DFT results

P at an interstitial site in GaAlSb<sub>2</sub> (space group P-4m2) (chemically ordered alloy) was studied in DFT-HSE06 (remark: a lower state may be missing; a further charge may be stable; this method missed its lab check), where its q<sub>max</sub> (stable charge states) equals 1 e and its lower limit of the stable charge states equals -1 e. Co incorporated on the Al sublattice in Al<sub>2</sub>SbAs (space group P-4m2) (chemically ordered alloy) was studied in DD-RSH-CAM (remark: this method missed its lab check), where its q<sub>max</sub> (stable charge states) equals 0.00 e and its lower limit of the stable charge states equals -1 e. Mn at an interstitial site in B3 AlSb was studied in DFT-HSE06 (remark: a lower state may be missing; this method missed its lab check), where its q<sub>max</sub> (stable charge states) equals 2 e. K at an interstitial site in rock-salt PbSe (space group Fm-3m) was studied in r2SCAN+rVV10 with HSE06 band edges (remark: a lower state may be missing; the guest may have taken a host atom's site; this method missed its lab check), where its q<sub>max</sub> (stable charge states) equals 1 e. Within r2SCAN with HSE06 band edges, K incorporated on the Si sublattice in Si<sub>2</sub>CN<sub>4</sub> (space group Aea2) (remark: a further charge may be stable) is found to have a q<sub>max</sub> (stable charge states) of 3 e and a lower limit of the stable charge states of -3 e. Er incorporated on the Ba sublattice in rhombohedral BaTiO<sub>3</sub> (space group R3m) was studied in r2SCAN with HSE06 band edges (remark: a further charge may be stable; this method missed its lab check), where its q<sub>max</sub> (stable charge states) equals 1 e and its lower limit of the stable charge states equals 0.00 e. Within r2SCAN with HSE06 band edges, Ba incorporated on the Al sublattice in InAl<sub>3</sub>P<sub>4</sub> (space group P-43m) (chemically ordered alloy) (remark: a further charge may be stable; this method missed its lab check) is found to have a q<sub>max</sub> (stable charge states) of 2 e and a lower limit of the stable charge states of -1 e. N at an interstitial site in 2H-MoTe<sub>2</sub> was studied in DD-RSH-CAM (remark: a lower state may be missing; this method missed its lab check), where its q<sub>max</sub> (stable charge states) equals 1 e and its lower limit of the stable charge states equals -1 e.